Calculated properties

Crystal & System & Functional & Remark & Mean initial-state As 3d binding energy shift of 2 atoms at 2.9 Å from the defect centre, relative to the pristine crystal [eV] & ΔEB(As 3d) w.r.t. perfect bulk (initial-state approx., 1 atom, 3.4 Å from defect center) [eV] & Mean initial-state As 3d binding energy shift of 2 atoms at 3.7 Å from the defect centre, relative to the pristine crystal [eV] & Mean initial-state As 3d binding energy shift of 2 atoms at 4.2 Å from the defect centre, relative to the pristine crystal [eV] & ΔEB(As 3d) w.r.t. perfect bulk (initial-state approx., 1 atom, 4.4 Å from defect center) [eV] & ΔEB(As 3d) w.r.t. perfect bulk (initial-state approx., 1 atom, 4.6 Å from defect center) [eV] \\
\hline
zinc-blende gallium arsenide & boron–oxygen defect pair (B_Ga–O_As), q = +1 & r2SCAN & such values missed their lab check; one k-point can split like atoms by about 0.3 eV & 0.27 & -0.34 & 0.18 & 0.39 & 0.34 & 0.35 \\